{"compound": "Y₃Au₂Ga", "space_group": "#123", "method": "hybrid DFT (HSE06)", "near-Fermi-level density of states (DOS, window half-width ≈ 0.4 eV) [states/eV per atom]": 0.454}
{"compound": "Mg3Y3RhCuZn", "space_group": "P3", "system": "neutral Y vacancy, 27-atom cell", "method": "optB88-vdW", "near-Fermi-level density of states (DOS, window half-width ≈ 0.4 eV) [states/eV per atom]": 0.747}
{"compound": "MoMn2B4", "space_group": "Immm", "system": "neutral B vacancy (3-fold site), 35-atom cell", "method": "DFT (r2SCAN)", "near-Fermi-level density of states (DOS, window half-width ≈ 0.4 eV) [states/eV per atom]": 0.299, "spin polarisation near the Fermi level [%]": -16.16, "total magnetic moment per cell [μB]": 22.7, "largest atomic spin magnetic moment [μB]": 2.544}
{"compound": "Fr₂KRuF₆", "space_group": "#225", "system": "neutral K on the Fr site, 30-atom simulation cell", "method": "DFT-PBEsol", "near-Fermi-level density of states (DOS, window half-width ≈ 0.4 eV) [states/eV per atom]": 0.459, "spin polarisation near the Fermi level [%]": -82.72, "total magnetic moment per cell [μB]": 3, "largest atomic spin magnetic moment [μB]": 0.691}
{"compound": "Sr₂PtPd₃Ga₄", "space_group": "#115", "method": "hybrid DFT (HSE06)", "near-Fermi-level density of states (DOS, window half-width ≈ 0.4 eV) [states/eV per atom]": 0.414}
{"compound": "Sc₂AsO", "space_group": "#166", "system": "Cl substitutional on O, 25% Cl substitution", "method": "DFT-PBEsol", "near-Fermi-level density of states (DOS, window half-width ≈ 0.4 eV) [states/eV per atom]": 0.384}
{"compound": "Ti₂Rh₆B", "space_group": "#225", "system": "Ta substitutional on Ti, substituted fraction x = 1/8", "method": "r2SCAN+SOC", "near-Fermi-level density of states (DOS, window half-width ≈ 0.4 eV) [states/eV per atom]": 0.518}
{"compound": "Sc₄RhZnGa₂", "space_group": "#166", "system": "neutral Ga on the Rh site, 32-atom simulation cell", "method": "r2SCAN+SOC", "near-Fermi-level density of states (DOS, window half-width ≈ 0.4 eV) [states/eV per atom]": 0.485}